Simulation summary

Formula, Symmetry, System, Theory, Remark, Result
monoclinic ordered Ge₀.₂₅Si₀.₇₅O₂, "C2, No. 5", -1% equibiaxial strain in (100), DFT-LDA, -, unit-cell edge length a 6.955 Å; cell parameter along the b axis 6.869 Å; lattice parameter c 6.754 Å; D_calc 2.932 g/cc; mean NN distance 1.623 Å; minimum first-shell distance around Si 1.609 Å
orthorhombic GeMoCSn, "Pmm2, No. 25", -, GGA-PBE, -, V/N 20.0 A^3/atom
tetragonal Mg₂GeZnS₄, "P4mm, No. 99", "+4.5% shear, axes [100] and [001]", DFT-LDA, -, computed bandgap energy 0.00 eV
monoclinic TiSiS₄, "P2, No. 3", -, LDA+U, doubtful, directional harmonic mean hole mass ⟨1/m_h*⟩⁻¹ 1.010 m₀